Computed values

HSE gives TaLa3S7 [Cmcm, orthorhombic] a volume of 24.1 Å³ per atom.
optB88-vdW predicts that Ti2PSb [P63/mmc, hexagonal] (+2% uniaxial strain along [11-20], other dimensions held) has a density of states within about 0.2 eV of the Fermi level of 0.423 states/eV per atom, an energy relative to the unstrained cell of 4.095 meV/atom and a uniaxial stress, positive in tension of 3.376 GPa.
GGA-PBEsol gives Co8Ag [I4/mmm, tetragonal] a volume of 11.1 Å³ per atom.
evGW@r²SCAN predicts that BeZnSeTe [Pmm2] (-3% biaxial strain in the (010) plane) has a calculated smallest direct gap of 2.434 eV.
TPSS gives YbCu2 [Fd-3m] (remark: doubtful: it includes the strain energy of another functional's geometry) a formation energy of -0.22 eV per atom.
r²SCAN+SOC predicts that Rh3ReAs4 [Pm] has a density of states within about 0.2 eV of the Fermi level of 0.486 states/eV per atom.
r²SCAN predicts that Mg4Zn3O7 [R-3m] (R-3m order with 43% unlike pairs) has a volume of 9.5 Å³ per atom.
r²SCAN predicts that AgCaAs [P63mc, hexagonal] has a shear modulus (Hill average) of 31.58 GPa, a Young's modulus (Hill average) of 79.70 GPa, an elastic constant C11 of 136.5 GPa, an elastic constant C12 of 66.38 GPa and an elastic constant C13 of 28.97 GPa.
rVV10 gives C22H4F8O2 [P-1] (at 6 GPa) (remark: without LO-TO splitting) a highest zone-center phonon of 3249 cm⁻¹.
HSEsol predicts that VPt2S6 [P-3m1] has a calculated band gap of 0.00 eV.
LDA predicts that Ba2Ag2Pd2Sb3 [I-4m2] has a calculated band gap of 0.00 eV.
LDA predicts that Al3PtIr2 [P4/mmm, tetragonal] has an elastic constant C33 of 281.6 GPa, an elastic constant C44 of 113.9 GPa, a Poisson's ratio (Hill average) of 0.313, a longitudinal speed of sound in a polycrystal of 5.263 km/s, a transverse speed of sound in a polycrystal of 2.744 km/s and an elastic Debye temperature of 383.8 K.
MACE-MPA-0 (machine-learned potential) predicts that Cr7Ta [I4/mmm, tetragonal] (at 6 GPa) has an elastic constant C44 of 71.87 GPa, a Poisson's ratio (Hill average) of 0.319, a longitudinal speed of sound in a polycrystal of 6.266 km/s, a transverse speed of sound in a polycrystal of 3.232 km/s and an elastic Debye temperature of 465.6 K.
RPA@PBEsol gives Co6NiTi [P4/mmm, tetragonal] (P4/mmm order with 67% unlike pairs) (remark: doubtful: it includes the strain energy of another functional's geometry) an energy relative to the Fm-3m order of -16.21 meV/atom.
GGA-PBEsol predicts that SnC (tin monocarbide) [P63mc, hexagonal] (remark: without LO-TO splitting) has a highest zone-center phonon of 646 cm⁻¹.
PBE+U gives Mn2CsF5 [Imma, orthorhombic] a volume of 18.6 Å³ per atom.
HSE predicts that MoW3O12 [I4mm, tetragonal] (remark: doubtful) has an electron effective mass of 0.27 electron masses.
rVV10 gives C6Cl8O4 [P-1] a volume of 18.2 Å³ per atom.
r²SCAN gives Sn2Mo15Se19 [R-3c, rhombohedral] (-1% biaxial strain in the (0001) plane) a lattice constant a of 9.661 Å, a lattice constant c of 59.22 Å, a density of 6.613 g/cm³, a mean distance to the nearest neighbour of 2.572 Å, a shortest distance from Se to its first shell of neighbours of 2.529 Å and a longest distance from Se to its first shell of neighbours of 2.779 Å.
r²SCAN predicts that BiNbTi2Zr4 [Amm2, orthorhombic] has a density of states within about 0.2 eV of the Fermi level of 1.046 states/eV per atom.
r²SCAN gives V2Zr [P6/mmm, hexagonal] a formation energy of 0.35 eV per atom.
PET-OMat-S (machine-learned potential) predicts that Pt3PdLa4Si4 [Cc, monoclinic] has a volume of 22.4 Å³ per atom.
GGA-PBEsol predicts that Au8Li3 [C2/m, monoclinic] (on the lattice of Pd3Au8) has a density of states within about 0.4 eV of the Fermi level of 0.260 states/eV per atom.
HSE06+BSE gives C11H17NO3 [P1, triclinic] a binding energy of the lowest direct exciton of 2.089 eV, an energy of the lowest bright exciton of 4.030 eV and a refractive index at 589 nm with excitons of 1.720.
HSE predicts that VCdF6 [Fm-3m, cubic] (spins alternating (111) planes) has a magnetic moment of 0.00 μB per atom.
r²SCAN predicts that RbCs3Se2 [Ibam, orthorhombic] has an energy relative to the P-4m2 order of -3.717 meV/atom.
HSE predicts that Lu5CSe4 [I4/m] has a formation energy of -1.59 eV per atom.
MACE-MPA-0 (machine-learned potential) gives TiHf7C2N2 [Pmm2, orthorhombic] a lowest optical phonon at the zone centre (negative if imaginary) of 29.83 cm⁻¹.
GLLB-SC predicts that ZrIn2F6 [P-31m, trigonal] (at 3 GPa) has a calculated band gap of 3.33 eV.
LDA predicts that Si2HCl5 [P21/c, monoclinic] (+2.4% uniaxial strain along [001]) has an electron effective mass of 2.34 electron masses.
GGA-PBEsol predicts that ilmenite-type magnesium metasilicate (-1.5% uniaxial strain along [1-100]) has an electron effective mass of 0.39 electron masses.
HISS predicts that ludlockite Fe4PbAs10O22 (+0.5% biaxial strain in the (001) plane) (remark: not the ground state) has a magnetic moment of 0.54 μB per atom.